First-principles data

According to rev-vdW-DF2//r2SCAN+rVV10, the etch step (*Si)2(*SiH)SnF + HF(g) → (*Si)(*SiH)SnF2 + *SiH (HF breaking the Sn-Si back bond; Sn in place of the reacting Si atom) on Si(100)-(2×1), with one H on each dimer atom (1.18 nm² cell) (remark: not checked against measurements) has an energy change on adsorption of the intact reactant (negative if bound) of -0.59 eV and a product energy relative to the separated reactants of -0.04 eV.